Task: estimate the rSCAN result for intermetallic PtIr2Cu3 (P-6m2).
Answer: density of states within about 0.2 eV of the Fermi level 1.020 states/eV per atom

Q: What does DFT-PBEsol give for HfNb3CN3 (Pm-3m)?
A: The density of states within about 0.2 eV of the Fermi level is 0.457 states/eV per atom, the shear modulus (Hill average) is 169.7 GPa, the Young's modulus (Hill average) is 432.1 GPa, the elastic constant C11 is 666.1 GPa, the elastic constant C12 is 143.9 GPa and the elastic constant C44 is 126.3 GPa.

Q: What does DFT-PBEsol give for intermetallic MgSrCu2 (P63/mmc)?
A: The density of states within about 0.2 eV of the Fermi level is 0.462 states/eV per atom, the shear modulus (Hill average) is 17.97 GPa, the Young's modulus (Hill average) is 47.23 GPa, the elastic constant C11 is 84.02 GPa, the elastic constant C12 is 52.87 GPa and the elastic constant C13 is 17.12 GPa.

Task: estimate the DFT (LDA) result for intermetallic LaTi2Ga2 (I4/mmm) (lattice fixed to that of LaSc2Ga2).
Answer: density of states within about 0.2 eV of the Fermi level 1.540 states/eV per atom, spin polarisation near the Fermi level 3.71 % and largest spin moment on one atom 0.202 μB

Q: What does WC give for BaCrF6 (R-3m)?
A: The density of states within about 0.2 eV of the Fermi level is 0.906 states/eV per atom, the spin polarisation near the Fermi level is 100 % and the largest spin moment on one atom is 1.855 μB.

Task: estimate the DFT-r2SCAN result for intermetallic Ir2RhZn (I-4m2).
Answer: density of states within about 0.2 eV of the Fermi level 0.581 states/eV per atom, mean Fermi velocity 4.385 10⁵ m/s, Drude plasma energy (mean over directions) 4.875 eV, Drude plasma energy (in the basal plane) 5.304 eV, Drude plasma energy (along c) 3.878 eV and resistivity times mean free path, ρλ (mean over directions) 10.90 10⁻¹⁶ Ω m²

Q: What does DFT-HSE06 give for CoNi2 (I4/mmm) (+1% biaxial strain in the (001) plane)?
A: The density of states within about 0.2 eV of the Fermi level is 0.299 states/eV per atom, the spin polarisation near the Fermi level is -34.53 % and the largest spin moment on one atom is 2.076 μB.

Q: What does DFT-PBEsol give for In4HgSeTe2 (P2/m) (P = 1 GPa)?
A: The density of states within about 0.2 eV of the Fermi level is 0.393 states/eV per atom.